At the r²SCAN level, LiHgPS₄ (space group I4̄) shows a calculated lowest direct band-gap energy E_dir of 2.811 eV.
At the HSE level, RbMgNaTe₂ (space group I4̄m2) shows a calculated lowest direct band-gap energy E_dir of 2.713 eV and a hole effective mass mh* harmonically averaged over directions of 0.823 m₀.
According to HSE06+D3(BJ), SnPt₂S₂Se₄ (space group P3m1) (remark: doubtful) has a calculated lowest direct band-gap energy E_dir of 1.445 eV.
According to GGA-PBEsol, BaGe₃Te₄ (space group Pm) (+1.5% (100) biaxial strain) has a calculated lowest direct band-gap energy E_dir of 0.605 eV.
At the HSE12 level, post-perovskite CaPtO₃ (under +1.5% shear between [100] and [010]) shows a calculated lowest direct band-gap energy E_dir of 3.675 eV.
According to GGA-PBEsol, Ga₂Al₄P₃As₃ (space group Pm) (-1% (001) biaxial strain) has a calculated lowest direct band-gap energy E_dir of 1.195 eV.
According to TASK, tetragonal CsPbBr₃ has a calculated lowest direct band-gap energy E_dir of 3.192 eV.
At the GGA-PBEsol level, Sr₄OSe₃ (space group P4/mmm) shows a calculated lowest direct band-gap energy E_dir of 1.561 eV.
According to DSH, AlGa₃S₄Br₄ (space group Cm) (same cell size and shape as AlGa₃S₄I₄) has a calculated lowest direct band-gap energy E_dir of 4.964 eV.
According to mBEEF, GaSH (space group P1) has a calculated lowest direct band-gap energy E_dir of 3.050 eV.
At the GW (G0W0 from r2SCAN) level, GaBP₂ (space group P3m1) (+0.8% (112̄0) biaxial strain) shows a calculated lowest direct band-gap energy E_dir of 1.340 eV.
According to HSE, Cs₂PbZn₂S₄ (space group C2/m) (+0.8% (001) biaxial strain) has a calculated lowest direct band-gap energy E_dir of 2.609 eV and a median photon energy hν for optical transitions of 6.199 eV.